gas-phase dissociation GeMe3(OSiMe3) → GeMe2(OSiMe3) + CH3
functional: ωB97M-V//ωB97X-D3(BJ)
remark: not checked against measurements
0 K bond dissociation energy: 3.44 eV

cleavage of the Co(CO)4–H bond in gas-phase CoH(CO)4
functional: r2SCAN-D4//ωB97X-D3(BJ)
remark: not checked against measurements; the double hybrid and the other functionals disagree
0 K bond dissociation energy: 2.68 eV

gas-phase dissociation MoMeCl2 → MoMeCl + Cl
functional: CCSD(T)//ωB97X-D3(BJ)
remark: not checked against measurements
0 K bond dissociation energy: 4.06 eV

the gas-phase dissociation ReO2Br → ReOBr + O
functional: PBE0-D3(BJ)//ωB97X-D3(BJ)
remark: not checked against measurements
0 K bond dissociation energy: 6.64 eV

the gas-phase dissociation La(OMe)2 → La(OMe) + OCH3
functional: r2SCAN-D4//ωB97X-D3(BJ)
remark: not checked against measurements
0 K bond dissociation energy: 4.50 eV

gas-phase dissociation SnH2Et2 → SnHEt2 + H
functional: ωB97M-V//ωB97X-D3(BJ)
remark: not checked against measurements
0 K bond dissociation energy: 3.22 eV

cleavage of the GeH3–I bond in gas-phase GeH3I
functional: CCSD(T)//ωB97X-D3(BJ)
remark: not checked against measurements
0 K bond dissociation energy: 2.78 eV

the gas-phase dissociation WO2Cl → WOCl + O
functional: CCSD(T)//ωB97X-D3(BJ)
remark: not checked against measurements; some of this molecule's thresholds have a large triples correction
0 K bond dissociation energy: 7.11 eV

loss of PF3 from Fe(PF3)2 to give Fe(PF3) in the gas phase
functional: B2GP-PLYP-D3(BJ)//ωB97X-D3(BJ)
remark: not checked against measurements; spin-contaminated; a ground state's spin is unsure
0 K bond dissociation energy: 1.00 eV

cleavage of the SiBr2–I bond in gas-phase SiBr2I
functional: ωB97M-V//ωB97X-D3(BJ)
remark: not checked against measurements
0 K bond dissociation energy: 1.24 eV

gas-phase dissociation ZnMe(SMe) → Zn(SMe) + CH3
functional: CCSD(T)//ωB97X-D3(BJ)
remark: not checked against measurements
0 K bond dissociation energy: 3.19 eV

gas-phase dissociation InCl(OMe) → In(OMe) + Cl
functional: ωB97M-V//ωB97X-D3(BJ)
remark: not checked against measurements
0 K bond dissociation energy: 2.01 eV

gas-phase dissociation Si(SiMe3)F2 → SiF2 + SiMe3
functional: r2SCAN-D4//ωB97X-D3(BJ)
remark: not checked against measurements
0 K bond dissociation energy: 1.56 eV

cleavage of the BCl–O bond in gas-phase BOCl
functional: ωB97M-V//ωB97X-D3(BJ)
remark: not checked against measurements
0 K bond dissociation energy: 8.18 eV

cleavage of the CCl2I–H bond in gas-phase CHCl2I
functional: CCSD(T)//ωB97X-D3(BJ)
remark: not checked against measurements
0 K bond dissociation energy: 3.92 eV

gas-phase dissociation SiH3(iPr-amd) → SiH2(iPr-amd) + H, iPr-amd: N,N'-diisopropylacetamidinato
functional: ωB97M-V//ωB97X-D3(BJ)
remark: not checked against measurements
0 K bond dissociation energy: 3.71 eV

cleavage of the NbO2–F bond in gas-phase NbO2F
functional: PBE0-D3(BJ)//ωB97X-D3(BJ)
remark: not checked against measurements
0 K bond dissociation energy: 5.94 eV

gas-phase dissociation Zr(OEt)3 → Zr(OEt)2 + OEt
functional: ωB97M-V//ωB97X-D3(BJ)
remark: not checked against measurements; a ground state's spin is unsure; spin-contaminated; a structure keeps a stray imaginary mode
0 K bond dissociation energy: 5.08 eV

gas-phase dissociation Mo(OMe)4 → Mo(OMe)3 + OCH3
functional: ωB97M-V//ωB97X-D3(BJ)
remark: not checked against measurements; a ground state's spin is unsure
0 K bond dissociation energy: 3.14 eV

the gas-phase dissociation SiEt(OMe)3 → Si(OMe)3 + C2H5
functional: B2GP-PLYP-D3(BJ)//ωB97X-D3(BJ)
remark: not checked against measurements
0 K bond dissociation energy: 3.88 eV

gas-phase dissociation InMe(O2CH) → InMe + O2CH
functional: r2SCAN-D4//ωB97X-D3(BJ)
remark: not checked against measurements
0 K bond dissociation energy: 2.94 eV

gas-phase dissociation BCl2(SMe) → BCl(SMe) + Cl
functional: PBE0-D3(BJ)//ωB97X-D3(BJ)
remark: not checked against measurements
0 K bond dissociation energy: 4.98 eV

the gas-phase dissociation Me2S → SMe + CH3, parent molecule: dimethyl sulfide
functional: r2SCAN-D4//ωB97X-D3(BJ)
remark: not checked against measurements
0 K bond dissociation energy: 2.85 eV

gas-phase dissociation SiF3(NEtMe) → SiF3 + NEtMe
functional: r2SCAN-D4//ωB97X-D3(BJ)
remark: not checked against measurements
0 K bond dissociation energy: 4.15 eV

gas-phase dissociation AlMe(acac) → AlMe + acac, acac: acetylacetonato
functional: PBE0-D3(BJ)//ωB97X-D3(BJ)
remark: not checked against measurements
0 K bond dissociation energy: 4.10 eV

the gas-phase dissociation MoH2Cl → MoHCl + H
functional: ωB97M-V//ωB97X-D3(BJ)
remark: not checked against measurements
0 K bond dissociation energy: 2.46 eV

cleavage of the Sc(SiH3)Cl–Cl bond in gas-phase Sc(SiH3)Cl2
functional: PBE0-D3(BJ)//ωB97X-D3(BJ)
remark: not checked against measurements
0 K bond dissociation energy: 5.19 eV

gas-phase dissociation PH2(OMe) → PH(OMe) + H
functional: r2SCAN-D4//ωB97X-D3(BJ)
remark: not checked against measurements
0 K bond dissociation energy: 3.15 eV

gas-phase dissociation AlMe3(NMe3) → AlMe2(NMe3) + CH3
functional: PBE0-D3(BJ)//ωB97X-D3(BJ)
remark: not checked against measurements
0 K bond dissociation energy: 3.52 eV

the gas-phase dissociation RuF(CO)3 → Ru(CO)3 + F
functional: B2GP-PLYP-D3(BJ)//ωB97X-D3(BJ)
remark: not checked against measurements
0 K bond dissociation energy: 3.93 eV

gas-phase dissociation YCp3 → YCp2 + Cp
functional: ωB97M-V//ωB97X-D3(BJ)
remark: not checked against measurements
0 K bond dissociation energy: 4.17 eV

the gas-phase dissociation CFClBrI → CFBrI + Cl
functional: B2GP-PLYP-D3(BJ)//ωB97X-D3(BJ)
remark: not checked against measurements
0 K bond dissociation energy: 3.07 eV